DFT results

formula & case & theory & remark & result \\
\hline
SnF4 (001) surface & ligand transfer F* + TiCl4 → Cl* + TiFCl3, which hands Cl to a top Sn atom (originally bonded to 6 F), 1.65 nm² supercell & RPBE//r²SCAN+rVV10 & not checked against measurements & adsorption energy before reaction (negative if bound) 0.60 eV; reaction energy (from the separated reactants to the separated products) -0.46 eV; reaction energy (from the separated reactants to the adsorbed products, before desorption) 0.02 eV; desorption energy of the gaseous product -0.48 eV \\
2H-molybdenum diselenide & In substitutional on Mo & r²SCAN+rVV10 with HSE06 band edges & a charge may not be stable; this method missed its lab check & highest stable charge 1 e; lowest stable charge -2 e \\
Si(111) with a full layer of H, one on each top Si atom & etch step (*Si)GeH2F → *SiH + GeHF(g) (GeHF leaving), 1.15 nm² supercell & ωB97M-V//r²SCAN+rVV10 & r2SCAN+rVV10 missed its lab check on barriers; a higher saddle may lie on the way; other bonds change too; the products lie above the transition state; the saddle covers only a later part of the step & activation barrier 1.23 eV; overall barrier (largest rise from any state to a later one, desorption included) 1.41 eV \\
hydroxylated monoclinic HfO2(-111) surface (2.3 terminal OH/nm², 2.3 bridging OH/nm²) & O atom (bonded to O) of intact adsorbed O3, surface concentration Γ = 0.76 nm⁻² & r²SCAN+rVV10 & - & bond length O-O 1.26 Å; height above the adsorbate-free surface's top heavy atom 0.4 Å \\
formation of neutral [CeCl2(OH)(H2O)5] plus H2O and H⁺ from the [CeCl2(H2O)7]⁺ cation in water & - & PBE0-D3(BJ)/SMD//B3LYP-D4 with no outer waters and a literature proton hydration energy & the same calculation in ωB97M-V/SMD missed its lab check; the method's mean absolute error on like measurements is 4.1 log units & pKa at 25 °C 9.6 \\
SiH4 adsorbed on bare Al(111) & coverage 0.91 per nm², intact & r²SCAN+rVV10 & - & work function change on adsorption -0.08 eV \\
bare Ru(0001) & loss peak (mostly the umbrella of CH3 bonded to N) in the infrared difference spectrum (after less before, reacting groups only, field normal to the surface, 20 cm-1 line width) of the step NMe2* + H* → HNMe2 (earlier: HNMe2 dissociates at a bond to H), 1.0 nm² cell & r²SCAN+rVV10 & not checked against measurements; the product may have lower forms & infrared intensity lost (per cell, as that of one line of the same height) 1.1 km/mol \\
amorphous In-Ga-Zn oxide (In:Ga:Zn = 2:1:3) & O atom (neighbours Zn at 2.00 Å (which has 4 O), In at 2.07 Å (5 O), In at 2.18 Å (6 O), In at 2.20 Å (4 O); 2.6 Å from the defect) at an O vacancy (charge +1; the missing O was bonded to 2 In and 2 Zn; nearest metals Zn at 2.0 Å, In at 2.1 Å, In at 2.4 Å, Zn at 2.8 Å and In at 3.4 Å) & HSE06 on r²SCAN geometries & not checked against measurements; a learned potential made the glass; it may ionize in a larger cell; this form is never the stable one in HSE06 & isotropic ¹⁷O hyperfine coupling -68.8 MHz; principal ¹⁷O hyperfine value (smallest in size) -58.9 MHz; principal ¹⁷O hyperfine value (middle in size) -59.5 MHz; principal ¹⁷O hyperfine value (largest in size) -88.1 MHz \\
gas-phase dissociation PCl2(NEt2) → PCl2 + NEt2 & - & PBE0-D3(BJ)//ωB97X-D3(BJ) & not checked against measurements & bond dissociation energy at 0 K 2.94 eV \\
the gas-phase reaction Ti(NMe2)(OMe)3 → TiH(OMe)3 + MeN=CH2 & - & transition-state theory on ωB97M(2)//PBE0-D3(BJ) & not checked against measurements & log10 of the high-pressure rate constant in s⁻¹ (200 °C) -8.6; log10 of the high-pressure rate constant in s⁻¹ (300 °C) -4.8; log10 of the high-pressure rate constant in s⁻¹ (400 °C) -2.2 \\
gas-phase dissociative ionization e⁻ + TiCl(NMe2)2 → Ti(NMe2)2 + Cl⁺ + 2 e⁻ & - & ωB97M-V//ωB97X-D3(BJ) & not checked against measurements & thermochemical threshold energy at 0 K 18.13 eV \\
neutral Ca atom interacting with a neutral Ge atom in vacuum & spin-polarized (unrestricted), lowest state found & scalar-relativistic r²SCAN & - & expectation value of S² (0.2 Å apart) 2.00; expectation value of S² (0.25 Å apart) 2.23; expectation value of S² (0.3 Å apart) 2.02; expectation value of S² (0.35 Å apart) 2.01; expectation value of S² (0.4 Å apart) 2.01; expectation value of S² (0.45 Å apart) 6.01 \\
h-AlN (layers fixed flat) with 16.7% B on the cation sublattice in fully substituted c-axis columns & Al40B8N48 supercell, cell shape and volume relaxed to zero stress & r²SCAN+rVV10 & not checked against measurements & lattice constant a 3.142 Å; lattice constant c 4.292 Å \\
amorphous TiO2 substrate (OH coverage 4.1 nm⁻²) on which Mo(CO)6 has reacted to give surface-bound Mo(CO)5 and free CO & reaction Mo(CO)5* + H2 → Mo(CO)5(H2) (which leaves the surface), cell footprint 1.46 nm², gas pressure set to 10 Pa & transition-state theory on rev-vdW-DF2//r²SCAN+rVV10 & not checked against measurements; one patch of a glass that a learned potential made & Arrhenius activation energy of the reaction from the adsorbed state (250 °C) 0.70 eV; log10 of the rate constant of the reaction from the adsorbed state in s⁻¹ (250 °C) 4.6; log10 of the reverse rate constant in s⁻¹ (250 °C) 8.5; log10 of the reaction probability per collision (250 °C) -8.1 \\
*CH3C(CH)NCHCHN → *CH3C(C)NCHCHN + *H on the Al/Ni-terminated NiAl(110) facet & - & r²SCAN+rVV10//rev-vdW-DF2 & not checked against measurements & reaction energy (each species adsorbed separately) 0.10 eV \\
conversion of adsorbed TiI2 and adsorbed hydrogen into adsorbed TiI and adsorbed HI on N/Ti-terminated TiN(100) & - & r²SCAN+rVV10//rev-vdW-DF2 & this method puts whole depositions too far uphill & reaction energy (each species adsorbed separately) 2.62 eV \\